Computed values

monoclinic HfO2 [P21/c], In on Hf's site next to Nb on Hf's site, charge 0, atom: O with 1 Nb at 1.88 Å, 1 Hf at 2.13 Å and 1 In at 2.31 Å, 1.9 Å from the defect by HSE06 ΔSCF on r2SCAN geometries (remark: such values missed their lab check) => O 1s binding energy shift with respect to the corresponding site in the pristine bulk 0.29 eV, O 1s binding energy minus its site-averaged value in the defect-free lattice 0.03 eV
Q³ α-cristobalite SiO₂(101) surface (4.9 SiOH nm⁻²), band of the Si-O stretch of OH bonded to Hf and Si (one mode per cell) at the reacting site after the step O-HfI3* + H → O-HfI2* + HI (earlier: HfI4 binds at O-H and loses I as HI), slab model with a cell area of 1.6 nm² by GGA-PBEsol (remark: not checked against measurements; the product may have lower forms; less sure, as it couples to atoms that were held) => surface-normal component of the infrared intensity per cell 40 km/mol
ZnTe (zinc telluride) [F-43m, No. 216], stretched along [100], otherwise unconstrained by RPBE => true axial stress σt under 15% tensile strain 6.37 GPa, true axial stress σt under 17.5% tensile strain 7.39 GPa, true axial stress σt under 20% tensile strain 8.37 GPa, true axial stress σt under 22.5% tensile strain 9.28 GPa, true axial stress σt under 25% tensile strain 10.1 GPa, true axial stress σt under 27.5% tensile strain 10.8 GPa
W(110), with half a layer of O in threefold hollows (2×1), O atom (in OH; bonded to H, and to 3 W of the surface) of the adsorbed product of the step H2O → OH* + H* (H2O dissociates at a bond to H), coverage 0.88 per nm² by r2SCAN ΔSCF on r2SCAN+rVV10 geometries (remark: not checked against measurements; the product may have lower forms) => work-function-corrected O 1s binding energy shift vs. O with 2 bonded H neighbours in H₂O vapour (Φ of the adsorbate-free surface added) -2.37 eV, oxygen 1s chemical shift (initial-state part, relative to oxygen bonded to 2 H in H₂O vapour, after adding the work function of the surface without adsorbates) 2.47 eV, final-state (FS) term of the O 1s CLS (ref. O bound to 2 H in H₂O gas, adsorbate-free surface WF added) -4.84 eV
gas-phase protolysis Ni(EtCp)2 + CH3OH → Ni(CH3O)(EtCp) + EtCpH, EtCpH: 1-ethylcyclopentadiene by transition-state theory with Eckart tunneling on ωB97M-V//ωB97X-D3(BJ) (remark: this method missed its lab check on rates) => decadic logarithm of the reaction rate constant in cm³ per molecule per second at 100 °C in the high-pressure limit -27.2, decadic logarithm of the reaction rate constant in cm³ per molecule per second at 200 °C in the high-pressure limit -24.6, decadic logarithm of the reaction rate constant in cm³ per molecule per second at 300 °C in the high-pressure limit -22.9, decadic logarithm of the reaction rate constant in cm³ per molecule per second at 400 °C in the high-pressure limit -21.6
surface reaction cyclo[CH₂CH₂CH₂CHCHCH](ads) → chd(ads) + H(ads) on Ir(100), chd: 1,3-cyclohexadiene by harmonic transition-state theory on rev-vdW-DF2 (remark: this method missed its lab check on barriers) => log10(k1/s⁻¹), forward step, T = 200 °C 10.0, log10(k1/s⁻¹), forward step, T = 300 °C 10.6, log10(k1/s⁻¹), forward step, T = 400 °C 11.1, log10 of the reverse rate coefficient in s⁻¹ per surface site at 300 °C, for unit coverages of the reacting species 4.5
rutile titanium dioxide [P4₂/mnm, No. 136], complex formed by Ti-site Al and O-site F, charge +1, spin 1/2, about C1 symmetry, nucleus: F with 1 Al at 1.92 Å and 2 Ti at 2.16 to 2.21 Å, part of the defect, 2.78 Å from the atom with the most spin by DD-PBE0 on HSE06 geometries => ¹⁹F isotropic hfc constant -7.74 MHz, ¹⁹F dipolar hyperfine coupling T (A∥ = A_iso + 2T) 1.36 MHz, Voronoi spin population of the atom -0.001 electrons
amorphous In-Zn oxide (In:Zn = 2:1), O atom (bonded to 4 In; 2.59 Å from the defect) at interstitial H (charge -1; as H on metal; nearest metals In at 1.9 Å, In at 1.9 Å, In at 2.5 Å, In at 3.1 Å and In at 3.4 Å) by HSE06 on r2SCAN geometries (remark: such values missed their lab check; a learned potential made the glass; the structure isn't a minimum in HSE06; usually not the lowest form at this charge; includes a lasting rearrangement of the glass) => ¹⁷O quadrupole coupling constant (C_Q) 3.25 MHz
reaction RuCl4* + H* → RuCl3* + HCl* on Ru/Si-terminated CsCl-type RuSi(110) precovered with 12.3 H per nm², periodic surface cell of 0.97 square nanometres by rev-vdW-DF2 => ruthenium-chlorine distance in the activated complex (bond being broken) 2.53 Å, Cl-H separation at the saddle point for the nascent bond 1.52 Å, imaginary frequency of the transition state (magnitude, rigid slab) 450 1/cm, net atomic Bader charges summed over the adsorbate in the transition state -1.18 e, ZPE(TS) − ZPE(reactant state) -0.09 eV
bare Ge(100) in the p(2×2) buckled-dimer reconstruction, C atom (in C6H18N3Zr; bonded to 3 H and N; C-N 1.47 Å) of the adsorbed product of the step Zr(NMe2)4 → Zr(NMe2)3* + NMe2*, 0.78 nm⁻² coverage by r2SCAN ΔSCF on r2SCAN+rVV10 geometries (remark: its lab check passed, but had no case like this; the product may have lower forms) => C 1s core ionization energy (relative to the vacuum level of the surface with no adsorbate, calibrated using one experimental peak) 290.94 eV
Ni(111)-adsorbed SiN(CH₂CH(CH₃)(O))(CH₃)₂ by optB88-vdW//rev-vdW-DF2 (remark: the same calculation in rev-vdW-DF2 missed its lab check) => ΔE_form against gas-phase CH₄, H₂O, NH₃, SiH₄ and H₂ 2.54 eV
4H-silicon carbide, complex formed by Si-site B and the F interstitial, 4H polytype, charge -1, spin 1/2, on the quasi-cubic site of Si, about C1 symmetry, nucleus: B with 1 F at 1.39 Å and 3 C at 1.71 to 1.72 Å, part of the defect, 3.22 Å from the atom with the most spin by HSE (remark: this charge is never the stable one; in a test radical the isotropic part was over 25% off the all-electron value) => isotropic ¹¹B hyperfine coupling constant 3.10 MHz, axial part b of the boron-11 hyperfine tensor (where A∥ = a + 2b) 2.49 MHz
GaF₃(01-12) with an extra GaF₃ formula unit, reaction Ga(OCH3)* + 2 F* → GaF2(OCH3)(g) at the added Ga atom (originally bonded to 6 F), in-plane supercell area: 2.01 nm2 by rev-vdW-DF2//r2SCAN+rVV10 (remark: not checked against measurements; a state may be metastable) => etch product desorption energy 2.75 eV
antiferrodistortive STO, Ti-site Ni, net spin moment: 1 μB for charge -1, 2 μB for charge -2 by DD-r2SCAN (remark: one charge is never the lowest (negative U); depends on the cell's size; may include a distortion of the host itself; such values missed their lab check) => vertical transition energy for radiative electron capture, initial charge state -1 1.52 eV, vertical photoionization energy for hole emission from charge state -1 2.23 eV
hydroxylated m-ZrO₂(-111) slab with 4.5 bridge-bonded OH per nm² of surface, Zr atom (bonded to 3 N and 2 C, and to 2 O of the surface) of intact adsorbed ZrCp(NMe2)3, 0.75 nm⁻² coverage by HSE06 ΔSCF on r2SCAN+rVV10 geometries (remark: its lab check passed, but had no case like this; partly dissociated, with a bond stretched by over 18%; a bond of the surface opens; less sure for a transition metal in a compound) => XPS chemical shift of Zr 3d5/2 from the substrate component -0.40 eV
substitutional Zr on the Ti site in amorphous Ti₄₇N₃₃O₂₀, averaged over sites by PBEsol on r2SCAN geometries (remark: not checked against measurements; a learned potential made the glass) => substitution energy relative to bulk Zr and bulk Ti 0.19 eV